Calculated properties

Compound & Symmetry & Theory & Remark & Formation energy [eV/atom] & lab value \\
\hline
monoclinic W3MoS5Se3 & Pm, no. 6 & LAK & doubtful: it includes the strain energy of another functional's geometry & -0.72 & - \\
orthorhombic FePtPdNi & Pmm2, no. 25 & revPBE & doubtful: it includes the strain energy of another functional's geometry & -0.15 & - \\
cubic KHgCl3 & Pm-3m, no. 221 & PBEsol & - & -1.14 & KHgCl3 (phase not stated): formation enthalpy -671.1 kJ/mol \\
rhombohedral La2Au4AgPb & R-3m, no. 166 & LAK & doubtful: it includes the strain energy of another functional's geometry & -0.69 & - \\
hexagonal PbBeS2 & P-6m2, no. 187 & r²SCAN+rVV10+SOC & doubtful: it includes the strain energy of another functional's geometry & -0.63 & - \\
cubic CsCuMoS4 & F-43m, no. 216 & PBE & doubtful: it includes the strain energy of another functional's geometry & -0.59 & - \\
trigonal W3MoSe6Te2 & P3m1, no. 156 & MACE-MPA-0 (machine-learned potential) & doubtful: it includes the strain energy of another functional's geometry & -0.43 & - \\
tetragonal NaCuCl2 & P4/mmm, no. 123 & AM05 & - & -0.89 & - \\